Relaxed structures from a DFT study of Mo substituting for Si at the Σ5 (310)[001] symmetric tilt grain boundary in fluorite NiSi2

They can include metastable forms and reference structures, such as a clean host or a free molecule. Learned potentials proposed many of the starting structures, and made any amorphous part.

A periodic cell (1 Mo, 32 Ni and 63 Si atoms), relaxed in r2SCAN:
96
Lattice="10.7722 0 0 0 10.7722 0 0 0 10.7722" pbc="T T T"
Si 9.392 1.245 1.244
Si 6.626 4.004 1.241
Si 9.502 4.117 1.245
Si 1.36 1.329 1.328
Si 4.123 1.343 1.344
Si 1.351 4.043 1.332
Si 4.028 4.032 1.342
Si 1.356 6.743 1.346
Si 4.03 6.74 1.343
Si 6.713 6.749 1.329
Si 9.426 6.74 1.33
Si 1.35 9.421 1.344
Si 4.049 9.438 1.342
Si 9.416 9.416 1.341
Si 6.726 9.514 1.343
Ni 0.089 2.674 2.676
Mo 8.124 2.741 2.739
Ni 2.685 5.396 2.691
Ni 8.058 5.477 2.674
Ni 0.007 8.072 2.692
Ni 5.37 8.074 2.692
Ni 2.683 10.759 2.693
Ni 5.288 2.75 2.751
Ni 8.135 10.677 2.752
Si 6.63 1.245 4.009
Si 1.351 1.331 4.045
Si 4.027 1.341 4.033
Si 1.351 4.039 4.042
Si 1.353 6.741 4.038
Si 4.029 6.741 4.038
Si 6.714 6.739 4.042
Si 9.424 6.736 4.041
Si 1.354 9.415 4.038
Si 4.032 9.421 4.028
Si 6.725 9.415 4.032
Si 9.502 1.248 4.121
Si 4.016 4.067 4.067
Si 6.63 4.116 4.119
Si 9.502 4.121 4.117
Si 9.451 9.404 4.067
Ni 2.686 2.691 5.397
Ni 0.031 5.415 5.418
Ni 5.348 5.432 5.432
Ni 2.691 8.078 5.389
Ni 8.076 8.072 5.395
Ni 0.046 10.732 5.433
Ni 5.353 10.74 5.405
Ni 8.06 2.675 5.476
Si 1.355 1.345 6.743
Si 4.033 1.344 6.738
Si 6.713 1.329 6.747
Si 9.429 1.331 6.738
Si 1.355 4.037 6.742
Si 4.028 4.039 6.741
Si 6.716 4.044 6.739
Si 9.425 4.04 6.739
Si 1.357 6.745 6.745
Si 6.729 6.744 6.743
Si 9.423 6.741 6.74
Si 4.028 9.417 6.747
Si 6.728 9.421 6.737
Si 9.421 9.416 6.742
Si 4.023 6.752 6.751
Si 1.365 9.411 6.752
Ni 2.69 -0.001 8.077
Ni 0.009 2.691 8.074
Ni 5.371 2.694 8.072
Ni 2.691 5.389 8.078
Ni 8.075 5.397 8.073
Ni 0.001 8.078 8.078
Ni 5.382 8.079 8.077
Ni 8.077 10.759 8.071
Si 1.351 1.343 9.421
Si 4.049 1.343 9.437
Si 9.416 1.341 9.415
Si 1.353 4.039 9.416
Si 4.033 4.028 9.42
Si 6.725 4.033 9.415
Si 9.452 4.068 9.403
Si 4.029 6.748 9.417
Si 6.727 6.74 9.419
Si 9.422 6.742 9.417
Si 1.364 6.752 9.411
Si 1.359 9.418 9.416
Si 4.029 9.419 9.416
Si 6.725 9.439 9.437
Si 9.412 9.421 9.42
Si 6.728 1.343 9.51
Ni 8.135 2.751 10.675
Ni 0.045 5.433 10.735
Ni 5.352 5.408 10.741
Ni 0.016 10.74 10.74
Ni 5.331 10.722 10.72
Ni 2.685 2.694 10.759
Ni 2.689 8.08 10.769
Ni 8.075 8.075 10.758

A periodic cell (1 Mo, 32 Ni and 63 Si atoms), relaxed in r2SCAN:
96
Lattice="10.7722 0 0 0 10.7722 0 0 0 10.7722" pbc="T T T"
Si 1.345 1.348 1.346
Si 4.08 1.345 1.344
Mo 6.73 1.345 1.345
Si 9.38 1.35 1.346
Si 1.345 4.048 1.345
Si 6.73 3.998 1.346
Si 9.449 4.065 1.34
Si 1.344 6.732 1.345
Si 4.029 6.735 1.345
Si 6.731 6.733 1.346
Si 9.431 6.733 1.346
Si 1.343 9.419 1.345
Si 4.011 9.4 1.339
Si 6.73 9.475 1.346
Si 4.013 4.065 1.351
Si 9.449 9.401 1.351
Ni 0.008 2.697 2.695
Ni 2.671 5.407 2.7
Ni 8.081 5.395 2.695
Ni 0.018 8.059 2.701
Ni 5.382 8.072 2.694
Ni 2.681 10.77 2.694
Ni 5.298 2.779 2.778
Ni 8.167 10.689 2.784
Si 1.344 1.348 4.046
Si 6.73 1.347 3.999
Si 1.341 4.044 4.042
Si 9.421 4.038 4.037
Si 1.345 6.734 4.044
Si 4.033 6.737 4.041
Si 6.731 6.733 4.046
Si 9.427 6.729 4.042
Si 1.348 9.423 4.042
Si 4.04 9.43 4.036
Si 9.451 1.345 4.065
Si 4.012 1.351 4.064
Si 4.004 4.072 4.07
Si 6.726 4.065 4.064
Si 6.734 9.401 4.064
Si 9.458 9.394 4.073
Ni 2.67 2.702 5.405
Ni 8.081 2.697 5.396
Ni 0 5.389 5.387
Ni 5.374 5.406 5.403
Ni 2.689 8.078 5.387
Ni 8.086 8.059 5.405
Ni 0.019 10.764 5.406
Ni 5.38 10.771 5.395
Si 1.344 1.346 6.731
Si 4.028 1.348 6.732
Si 6.73 1.348 6.732
Si 9.431 1.347 6.732
Si 1.344 4.048 6.731
Si 4.033 4.044 6.735
Si 6.73 4.049 6.732
Si 9.427 4.045 6.729
Si 1.344 6.733 6.732
Si 4.03 6.732 6.73
Si 6.729 6.732 6.731
Si 9.43 6.734 6.731
Si 1.344 9.42 6.731
Si 4.034 9.422 6.729
Si 6.73 9.418 6.731
Si 9.426 9.424 6.735
Ni 0.018 2.703 8.058
Ni 5.381 2.697 8.069
Ni 2.689 5.388 8.077
Ni 8.086 5.408 8.059
Ni -0.001 8.078 8.076
Ni 5.374 8.058 8.057
Ni 2.669 10.763 8.058
Ni 8.079 10.77 8.069
Si 1.344 1.348 9.416
Si 4.011 1.343 9.398
Si 9.447 1.353 9.4
Si 1.348 4.044 9.422
Si 4.04 4.037 9.427
Si 6.734 4.066 9.4
Si 9.456 4.074 9.391
Si 1.343 6.733 9.417
Si 4.033 6.73 9.422
Si 6.73 6.734 9.418
Si 9.426 6.737 9.422
Si 1.34 9.423 9.422
Si 4.002 9.391 9.389
Si 6.724 9.4 9.399
Si 9.42 9.43 9.428
Si 6.729 1.347 9.466
Ni 8.162 2.783 10.685
Ni 5.294 10.683 10.68
Ni 0.006 0 10.769
Ni 2.682 2.696 10.769
Ni 0.018 5.407 10.761
Ni 5.38 5.397 10.769
Ni 2.668 8.059 10.761
Ni 8.079 8.072 10.77

A periodic cell (1 Mo, 56 Ni and 111 Si atoms), relaxed in r2SCAN with the first 26 atoms held:
168
Lattice="5.3861 8.5162 0 -5.3861 8.5162 0 0 0 24.5604" pbc="T T T"
Ni -2.555 5.174 0.981
Ni 2.831 5.174 0.981
Si -3.897 9 1.099
Si 1.489 9.001 1.099
Si -1.43 9.138 1.162
Si 3.956 9.138 1.162
Ni 0.074 2.162 1.95
Ni 0.074 10.678 1.95
Ni -0.148 6.167 22.592
Ni -0.148 14.683 22.592
Si -3.992 10.443 22.722
Si 1.394 10.443 22.722
Si -1.388 10.543 22.737
Si 3.998 10.544 22.737
Si -1.474 4.523 23.595
Si -1.474 13.039 23.595
Si 1.407 4.787 23.678
Ni -2.56 8.873 23.684
Ni 2.826 8.874 23.684
Si 1.407 13.303 23.678
Ni -4.142 7.049 24.383
Si -1.248 7.027 24.362
Ni 1.244 7.049 24.383
Si 4.138 7.027 24.362
Si 0.133 2.947 24.469
Si 0.133 11.463 24.469
Si 1.433 6.647 2.033
Si -3.948 6.651 2.032
Si -1.3 6.663 2.144
Si 4.084 6.667 2.141
Si -1.291 3.995 2.634
Si 1.466 4.001 2.642
Si -1.293 12.511 2.634
Si 1.469 12.517 2.641
Ni -2.603 8.319 3.025
Ni 2.773 8.317 3.025
Ni 0.083 5.725 3.662
Si -3.974 10.021 3.693
Si -1.245 10.029 3.721
Si 1.41 10.024 3.696
Si 4.138 10.026 3.718
Ni 0.085 14.243 3.651
Ni -2.615 11.732 4.507
Ni 2.777 11.732 4.509
Si -3.98 7.425 4.589
Si -1.241 7.447 4.636
Si 1.399 7.428 4.594
Si 4.143 7.44 4.627
Si -1.271 4.885 5.34
Si 1.43 4.88 5.336
Si -1.274 13.404 5.319
Si 1.434 13.403 5.32
Ni 0.097 0.627 5.433
Ni 0.096 9.157 5.453
Si -1.273 2.324 6.211
Si 1.452 2.325 6.218
Si -1.289 10.849 6.22
Si 1.466 10.85 6.224
Ni -2.626 6.573 6.272
Ni 2.76 6.569 6.27
Ni 0.083 4.017 7.026
Ni 0.08 12.558 7.002
Si -3.966 8.287 7.128
Si -1.276 8.291 7.125
Si 1.431 8.283 7.123
Si 4.125 8.28 7.108
Si -1.27 5.689 7.915
Si 1.406 5.7 7.918
Si -1.253 14.23 7.912
Si 1.394 14.24 7.919
Ni -2.609 9.969 7.951
Ni 2.824 9.963 7.95
Si 1.437 3.17 8.745
Si -1.252 11.686 8.709
Si 1.431 11.669 8.684
Si -1.225 3.161 8.759
Ni 0.043 7.401 8.772
Ni 0.043 15.952 8.792
Ni -2.639 4.82 9.564
Ni 2.802 4.84 9.562
Si 1.426 9.094 9.606
Si -3.98 9.152 9.682
Si -1.323 9.129 9.806
Si 4.107 9.173 9.844
Ni 0.132 10.856 10.306
Si 1.453 6.539 10.424
Si -1.454 6.618 10.397
Si 4.025 6.615 10.447
Ni 0.185 2.418 10.455
Si -4.02 6.522 10.467
Si -1.568 3.74 11.303
Si 1.611 4.045 11.329
Si 1.4 12.498 11.316
Ni -2.828 8.167 11.398
Ni 2.611 8.194 11.408
Si -1.35 12.239 11.426
Si -0.096 5.81 12.089
Ni 4.176 9.944 12.14
Ni -1.242 9.974 12.123
Si 1.212 9.973 12.092
Si -0.113 14.115 12.212
Si -4.028 10.057 12.37
Mo -0.021 3.615 13.179
Ni 2.52 11.815 13.247
Ni -2.688 11.888 13.29
Si 1.465 7.861 13.444
Si -1.505 8.005 13.373
Si 3.927 7.992 13.4
Si -3.954 7.919 13.477
Ni -0.053 6.339 14.217
Si 3.947 10.312 14.349
Si -1.44 10.36 14.342
Ni -0.054 14.842 14.258
Si 1.284 10.342 14.429
Si 1.291 13.02 14.919
Si 1.434 4.433 15.007
Si -1.544 4.55 14.955
Si -1.406 12.997 14.958
Ni -2.717 8.685 15.288
Ni 2.601 8.697 15.311
Ni -0.116 2.817 15.929
Si -1.384 7.004 15.965
Si 1.249 6.978 15.99
Si 3.994 7.018 15.978
Si -4.123 7.057 15.995
Ni -0.046 11.298 15.965
Ni -2.77 5.317 16.786
Ni 2.634 5.311 16.797
Si -4.127 9.625 16.777
Si 4.006 9.621 16.849
Si -1.412 9.611 16.859
Si 1.259 9.584 16.92
Si -1.419 3.636 17.602
Si 1.266 3.62 17.581
Si -1.419 12.149 17.604
Si 1.299 12.15 17.617
Ni -0.086 7.881 17.714
Ni -0.09 16.422 17.71
Si -1.448 6.191 18.491
Si 1.289 6.187 18.493
Ni -2.76 10.48 18.534
Si -1.438 14.724 18.5
Si 1.275 14.727 18.486
Ni 2.644 10.467 18.552
Ni -0.072 4.492 19.28
Si -4.114 8.781 19.35
Ni -0.07 13.012 19.274
Si -1.422 8.77 19.382
Si 1.274 8.761 19.388
Si 3.977 8.764 19.397
Si -1.39 2.82 20.197
Si 1.273 2.828 20.189
Ni -2.802 7.086 20.197
Ni 2.591 7.077 20.208
Si -1.399 11.34 20.19
Si 1.273 11.347 20.192
Si -1.438 5.365 20.965
Si 1.251 5.352 20.996
Ni -0.04 9.641 21.049
Si -1.436 13.874 20.97
Si 1.254 13.874 20.995
Ni -0.03 1.121 21.053
Ni -2.771 12.217 21.837
Ni 2.616 12.219 21.834
Si -1.418 7.944 21.873
Si 3.973 7.945 21.877
Si -4.074 7.908 22.08
Si 1.311 7.906 22.082

A periodic cell (1 Mo, 56 Ni and 111 Si atoms), relaxed in r2SCAN with the first 26 atoms held:
168
Lattice="5.3861 8.5162 0 -5.3861 8.5162 0 0 0 24.5604" pbc="T T T"
Ni -2.555 5.174 0.981
Ni 2.831 5.174 0.981
Si -3.897 9 1.099
Si 1.489 9.001 1.099
Si -1.43 9.138 1.162
Si 3.956 9.138 1.162
Ni 0.074 2.162 1.95
Ni 0.074 10.678 1.95
Ni -0.148 6.167 22.592
Ni -0.148 14.683 22.592
Si -3.992 10.443 22.722
Si 1.394 10.443 22.722
Si -1.388 10.543 22.737
Si 3.998 10.544 22.737
Si -1.474 4.523 23.595
Si -1.474 13.039 23.595
Si 1.407 4.787 23.678
Ni -2.56 8.873 23.684
Ni 2.826 8.874 23.684
Si 1.407 13.303 23.678
Ni -4.142 7.049 24.383
Si -1.248 7.027 24.362
Ni 1.244 7.049 24.383
Si 4.138 7.027 24.362
Si 0.133 2.947 24.469
Si 0.133 11.463 24.469
Si -3.936 6.652 2.034
Si 1.449 6.654 2.033
Si -1.283 6.657 2.142
Si 4.106 6.655 2.144
Si -1.274 3.996 2.627
Si 1.488 3.996 2.647
Si -1.273 12.515 2.637
Si 1.488 12.516 2.637
Ni -2.589 8.314 3.025
Ni 2.799 8.317 3.02
Ni 0.109 5.713 3.651
Si -3.944 10.033 3.691
Si -1.224 10.019 3.723
Si 1.441 10.03 3.686
Si 4.163 10.023 3.722
Ni 0.117 14.238 3.663
Ni -2.57 11.734 4.518
Ni 2.812 11.74 4.498
Si -3.945 7.421 4.598
Si -1.203 7.44 4.624
Si 1.439 7.41 4.585
Si 4.181 7.451 4.62
Si -1.222 4.882 5.346
Si 1.47 4.886 5.333
Si -1.218 13.398 5.344
Si 1.485 13.406 5.337
Ni 0.138 0.643 5.431
Ni 0.139 9.14 5.428
Si -1.223 2.352 6.212
Si 1.498 10.846 6.202
Si -3.886 10.861 6.242
Si -1.213 10.856 6.216
Ni -2.557 6.573 6.285
Ni 2.812 6.567 6.26
Ni 0.137 4.04 7.026
Ni 0.162 12.546 7.036
Si -3.885 8.308 7.084
Si -1.208 8.291 7.115
Si 1.488 8.282 7.103
Si 4.166 8.288 7.096
Ni -2.522 9.992 7.923
Ni 2.842 9.988 7.9
Si -1.212 14.211 7.911
Si 1.515 14.202 7.947
Si -1.186 5.712 7.96
Si 1.479 5.707 7.955
Ni 0.141 15.919 8.709
Si -1.163 3.156 8.767
Si 1.492 3.196 8.801
Ni 0.14 7.425 8.76
Si -1.211 11.718 8.753
Si 1.528 11.698 8.752
Ni 2.846 4.894 9.597
Si -3.88 9.083 9.575
Si 1.487 9.129 9.59
Ni -2.47 4.831 9.651
Si -1.224 9.111 9.735
Si 4.127 9.14 9.741
Ni 0.15 2.245 10.334
Si 4.174 6.701 10.339
Ni 0.18 10.878 10.348
Si -3.885 6.54 10.409
Si 1.383 6.503 10.529
Si -1.135 6.513 10.566
Ni -2.626 8.112 11.339
Ni 2.659 8.285 11.348
Si 1.65 12.372 11.345
Si -1.504 12.138 11.355
Si -1.119 3.76 11.539
Si -3.648 10.236 11.835
Si 1.103 9.852 12.144
Ni -1.284 10.004 12.104
Si 0.221 14.031 12.155
Mo 3.109 5.759 12.264
Ni -0.41 1.104 12.524
Si 0.678 5.045 12.56
Si -4.126 7.963 13.23
Si -1.521 7.97 13.343
Ni 2.702 11.93 13.315
Si 1.495 7.605 13.385
Si 3.888 7.9 13.433
Ni -2.962 11.928 13.358
Ni -0.108 14.747 14.219
Si 1.085 1.833 14.275
Ni -0.155 6.315 14.301
Si -1.534 10.386 14.303
Si 1.336 10.43 14.39
Si 3.918 10.375 14.352
Si -1.559 13.026 14.886
Si 1.266 12.991 14.937
Si -1.502 4.519 14.978
Si 1.168 4.464 15.048
Ni -2.923 8.704 15.19
Ni 2.581 8.695 15.268
Ni -0.139 11.282 15.901
Ni -0.142 2.781 16.009
Si -4.204 6.989 15.954
Si -1.518 7.034 15.96
Si 1.189 7.026 16.001
Si 3.952 7.004 15.966
Ni -2.845 5.305 16.8
Ni 2.58 5.306 16.768
Si -1.494 9.586 16.787
Si -4.187 9.588 16.869
Si 1.197 9.572 16.867
Si 3.933 9.589 16.868
Si -1.494 3.641 17.633
Si 1.248 3.619 17.632
Si -1.46 12.145 17.594
Si 1.21 12.136 17.589
Ni -0.171 7.903 17.695
Ni -0.128 16.394 17.704
Si -1.502 6.191 18.487
Si 1.233 6.208 18.47
Si 3.902 6.184 18.491
Ni -2.779 10.452 18.523
Ni 2.569 10.458 18.53
Si 1.236 14.712 18.502
Ni -0.107 4.5 19.28
Ni -0.115 12.998 19.281
Si -4.145 8.753 19.367
Si -1.449 8.769 19.401
Si 1.217 8.757 19.372
Si 3.935 8.765 19.385
Si -1.431 2.817 20.182
Si 1.252 2.83 20.185
Ni -2.824 7.08 20.212
Ni 2.553 7.079 20.192
Si -1.424 11.32 20.189
Si 1.241 11.343 20.198
Ni -0.055 1.125 21.04
Si 1.23 5.348 20.992
Si -1.455 5.366 20.975
Si -1.46 13.882 20.97
Si 1.231 13.862 20.989
Ni -0.054 9.635 21.063
Ni -2.783 12.215 21.831
Ni 2.605 12.217 21.834
Si -1.43 7.937 21.877
Si 3.954 7.939 21.869
Si -4.086 7.913 22.085
Si 1.3 7.91 22.084

A periodic cell (56 Ni and 112 Si atoms), relaxed in r2SCAN with the first 26 atoms held:
168
Lattice="5.3861 8.5162 0 -5.3861 8.5162 0 0 0 24.5604" pbc="T T T"
Ni -2.555 5.174 0.981
Ni 2.831 5.174 0.981
Si -3.897 9 1.099
Si 1.489 9.001 1.099
Si -1.43 9.138 1.162
Si 3.956 9.138 1.162
Ni 0.074 2.162 1.95
Ni 0.074 10.678 1.95
Ni -0.148 6.167 22.592
Ni -0.148 14.683 22.592
Si -3.992 10.443 22.722
Si 1.394 10.443 22.722
Si -1.388 10.543 22.737
Si 3.998 10.544 22.737
Si -1.474 4.523 23.595
Si -1.474 13.039 23.595
Si 1.407 4.787 23.678
Ni -2.56 8.873 23.684
Ni 2.826 8.874 23.684
Si 1.407 13.303 23.678
Ni -4.142 7.049 24.383
Si -1.248 7.027 24.362
Ni 1.244 7.049 24.383
Si 4.138 7.027 24.362
Si 0.133 2.947 24.469
Si 0.133 11.463 24.469
Si -3.947 6.648 2.027
Si 1.435 6.645 2.029
Si -1.295 6.658 2.14
Si 4.092 6.661 2.137
Si -1.284 3.988 2.619
Si 1.469 3.994 2.636
Si -1.292 12.508 2.632
Si 1.477 12.513 2.632
Ni -2.606 8.311 3.019
Ni 2.78 8.313 3.013
Ni 0.089 5.702 3.645
Si -3.969 10.017 3.691
Si -1.25 10.019 3.71
Si 1.419 10.014 3.682
Si 4.15 10.012 3.711
Ni 0.095 14.237 3.651
Ni -2.615 11.725 4.501
Ni 2.8 11.72 4.478
Si -3.969 7.415 4.586
Si -1.233 7.422 4.614
Si 1.403 7.408 4.568
Si 4.149 7.439 4.61
Si -1.252 4.864 5.332
Si 1.431 4.869 5.333
Si -1.272 13.395 5.31
Si 1.466 13.385 5.299
Ni 0.106 0.618 5.429
Ni 0.096 9.122 5.413
Si -1.258 2.327 6.206
Si 1.459 2.327 6.235
Ni 2.757 6.566 6.236
Si -1.274 10.819 6.188
Si 1.47 10.818 6.168
Ni -2.592 6.552 6.26
Ni 0.113 12.504 6.936
Ni 0.093 4.013 7.022
Si -3.939 8.262 7.088
Si -1.245 8.265 7.111
Si 1.432 8.269 7.1
Si 4.112 8.268 7.087
Si -1.229 14.181 7.834
Si -1.225 5.693 7.937
Si 1.428 5.684 7.936
Ni -2.586 9.948 7.912
Ni 2.797 9.969 7.89
Si 1.407 14.19 7.871
Si -1.23 11.668 8.659
Si 1.462 11.687 8.668
Ni 0.053 15.881 8.704
Si -1.242 3.164 8.766
Si 1.444 3.167 8.806
Ni 0.091 7.408 8.778
Ni 2.872 4.838 9.48
Ni -2.615 4.865 9.539
Si -4.009 9.096 9.557
Si 1.477 9.071 9.612
Si 4.097 9.079 9.715
Si -1.297 9.139 9.751
Ni 0.057 2.241 10.346
Ni 0.164 10.85 10.279
Si -3.947 6.587 10.381
Si -1.392 6.653 10.442
Si 1.499 6.442 10.474
Si 4.061 6.552 10.455
Si -1.494 12.266 11.271
Si 1.632 12.364 11.26
Ni -2.816 8.259 11.355
Ni 2.696 8.252 11.404
Si -1.256 3.693 11.483
Si -3.649 10.495 11.824
Si -0.052 5.631 12.08
Si 1.131 9.975 12.091
Ni -1.305 10.083 12.073
Si 0.279 14.018 12.156
Ni -0.262 1.036 12.596
Si 3.399 5.547 12.909
Si -4.116 7.955 13.331
Si -1.581 8.051 13.319
Ni 2.586 11.884 13.299
Si 1.425 7.916 13.444
Ni -2.73 11.987 13.429
Si 3.858 7.951 13.503
Ni -0.12 6.397 14.184
Ni -0.102 14.736 14.243
Si 1.164 1.909 14.274
Si -1.423 10.368 14.325
Si 3.951 10.421 14.327
Si 1.323 10.356 14.419
Si -1.472 4.552 14.897
Si 1.218 4.546 14.962
Si 1.296 12.983 14.988
Si -1.406 12.927 15.122
Ni -2.873 8.755 15.223
Ni 2.628 8.714 15.321
Si -1.46 7.053 15.932
Ni -0.109 2.841 15.965
Si -4.16 7.021 15.96
Si 1.221 7.009 15.979
Si 3.987 7.024 16.017
Ni -0.054 11.234 15.988
Ni -2.788 5.329 16.781
Ni 2.613 5.313 16.793
Si -1.455 9.574 16.838
Si -4.162 9.636 16.865
Si 1.259 9.564 16.932
Si 3.988 9.641 16.874
Si 1.265 3.642 17.623
Si -1.447 3.662 17.628
Si -1.434 12.136 17.636
Si 1.29 12.148 17.623
Ni -0.126 7.877 17.699
Ni -0.086 16.424 17.71
Si -1.472 6.195 18.496
Si 1.265 6.203 18.494
Si 3.929 6.213 18.508
Ni -2.766 10.468 18.54
Si 1.277 14.731 18.494
Ni 2.634 10.474 18.563
Ni -0.085 4.502 19.291
Ni -0.081 13.02 19.273
Si -4.12 8.767 19.383
Si -1.428 8.764 19.391
Si 1.25 8.764 19.381
Si 3.97 8.771 19.402
Si -1.398 2.825 20.208
Si 1.265 2.833 20.194
Ni -2.806 7.086 20.216
Ni 2.576 7.09 20.207
Si -1.403 11.339 20.198
Si 1.265 11.352 20.2
Si -1.445 5.367 20.975
Si 1.247 5.36 20.998
Si -1.446 13.884 20.971
Si 1.248 13.874 20.996
Ni -0.035 1.125 21.058
Ni -0.044 9.644 21.051
Ni -2.774 12.22 21.835
Ni 2.61 12.221 21.841
Si -1.418 7.946 21.879
Si 3.968 7.946 21.879
Si -4.076 7.908 22.088
Si 1.306 7.91 22.088

A periodic cell (1 Mo, 56 Ni and 111 Si atoms), relaxed in r2SCAN with the first 26 atoms held:
168
Lattice="5.3861 8.5162 0 -5.3861 8.5162 0 0 0 24.5604" pbc="T T T"
Ni -2.555 5.174 0.981
Ni 2.831 5.174 0.981
Si -3.897 9 1.099
Si 1.489 9.001 1.099
Si -1.43 9.138 1.162
Si 3.956 9.138 1.162
Ni 0.074 2.162 1.95
Ni 0.074 10.678 1.95
Ni -0.148 6.167 22.592
Ni -0.148 14.683 22.592
Si -3.992 10.443 22.722
Si 1.394 10.443 22.722
Si -1.388 10.543 22.737
Si 3.998 10.544 22.737
Si -1.474 4.523 23.595
Si -1.474 13.039 23.595
Si 1.407 4.787 23.678
Ni -2.56 8.873 23.684
Ni 2.826 8.874 23.684
Si 1.407 13.303 23.678
Ni -4.142 7.049 24.383
Si -1.248 7.027 24.362
Ni 1.244 7.049 24.383
Si 4.138 7.027 24.362
Si 0.133 2.947 24.469
Si 0.133 11.463 24.469
Si -3.95 6.646 2.031
Si 1.434 6.644 2.031
Si -1.296 6.659 2.141
Si 4.088 6.661 2.141
Si -1.293 3.989 2.633
Si 1.469 3.994 2.642
Si -1.293 12.503 2.635
Si 1.472 12.51 2.639
Ni -2.606 8.31 3.021
Ni 2.777 8.307 3.028
Ni 0.088 14.23 3.65
Ni 0.087 5.715 3.655
Si -3.975 10.008 3.696
Si -1.244 10.014 3.72
Si 1.409 10.01 3.692
Si 4.144 10.013 3.721
Ni -2.613 11.712 4.506
Ni 2.775 11.717 4.506
Si -3.976 7.411 4.591
Si -1.244 7.43 4.629
Si 1.407 7.407 4.595
Si 4.146 7.423 4.631
Si -1.268 4.869 5.327
Si 1.433 4.86 5.327
Si -1.269 13.38 5.318
Si 1.433 13.385 5.321
Ni 0.103 0.606 5.44
Ni 0.095 9.131 5.443
Si -1.272 2.303 6.206
Si -3.925 10.814 6.225
Si -1.289 10.818 6.223
Si 1.463 10.822 6.215
Ni 2.769 6.538 6.272
Ni -2.624 6.552 6.266
Ni 0.087 3.998 7.004
Ni 0.077 12.526 6.998
Si 1.433 8.25 7.109
Si 4.134 8.249 7.114
Si -1.27 8.261 7.125
Si -3.961 8.265 7.15
Si -1.263 5.666 7.902
Si 1.42 5.652 7.922
Ni 2.817 9.928 7.929
Si -1.258 14.187 7.924
Si 1.392 14.212 7.906
Ni -2.599 9.931 7.958
Si -1.235 3.139 8.726
Si 1.424 3.119 8.746
Si -1.24 11.639 8.723
Si 1.443 11.644 8.671
Ni 0.062 7.362 8.76
Ni 0.05 15.906 8.79
Ni -2.638 4.804 9.542
Ni 2.797 4.772 9.582
Si 1.434 9.045 9.591
Si -3.979 9.135 9.765
Si -1.308 9.103 9.832
Si 4.119 9.134 9.822
Ni 0.169 10.83 10.308
Ni 0.109 2.4 10.403
Si 1.469 6.47 10.416
Si -1.424 6.574 10.383
Si 4.04 6.554 10.44
Si -4.001 6.517 10.469
Si -1.55 3.768 11.296
Si 1.409 12.518 11.301
Si 1.605 3.867 11.354
Ni -2.74 8.106 11.408
Ni 2.645 8.11 11.381
Si -1.334 12.186 11.438
Si 1.441 10.021 12.007
Ni 3.873 10.086 12.03
Si -0.052 5.786 12.085
Ni -1.026 9.909 12.189
Si -0.112 14.087 12.22
Mo -0.043 3.62 13.249
Ni 2.506 11.895 13.296
Ni -2.655 11.973 13.345
Si 1.435 7.878 13.395
Si -4.002 7.984 13.36
Si -1.51 7.996 13.392
Si 3.922 8.025 13.368
Si -4.039 10.257 14.126
Ni -0.052 6.349 14.215
Si 3.905 10.31 14.287
Si -1.433 10.384 14.335
Ni -0.057 14.885 14.251
Si 1.202 10.368 14.358
Si 1.264 13.048 14.93
Si -1.559 4.571 14.961
Si 1.437 4.568 15.003
Si -1.398 13.062 14.98
Ni -2.732 8.729 15.308
Ni 2.557 8.733 15.274
Ni -0.057 2.756 15.886
Si -1.391 7.028 15.951
Si 1.244 7.014 15.99
Si -4.12 7.058 15.97
Si 3.973 7.053 15.961
Ni -0.07 11.328 15.972
Ni -2.763 5.332 16.773
Ni 2.629 5.345 16.819
Si -4.123 9.62 16.839
Si 3.979 9.625 16.824
Si -1.404 9.636 16.873
Si 1.249 9.617 16.903
Si -1.403 3.639 17.563
Si 1.274 3.637 17.576
Si -1.429 12.175 17.618
Si 1.297 12.17 17.611
Ni -0.095 7.904 17.702
Ni -0.096 16.435 17.693
Si -1.449 6.208 18.49
Si 1.277 6.215 18.499
Ni -2.764 10.493 18.54
Ni 2.65 10.486 18.534
Si -1.438 14.743 18.509
Si 1.276 14.741 18.475
Ni -0.077 4.498 19.261
Ni -0.067 13.028 19.273
Si -4.121 8.784 19.366
Si -1.425 8.78 19.383
Si 1.274 8.779 19.375
Si 3.974 8.779 19.391
Si -1.391 2.828 20.194
Si 1.266 2.839 20.192
Ni -2.804 7.094 20.197
Ni 2.586 7.096 20.21
Si -1.397 11.353 20.192
Si 1.278 11.357 20.185
Si -1.44 5.368 20.959
Si 1.25 5.359 20.989
Ni -0.037 9.65 21.042
Si -1.44 13.885 20.969
Si 1.256 13.881 20.997
Ni -0.035 1.126 21.054
Ni -2.773 12.223 21.836
Ni 2.617 12.221 21.834
Si -1.415 7.949 21.873
Si 3.973 7.95 21.88
Si -4.076 7.91 22.083
Si 1.309 7.912 22.085
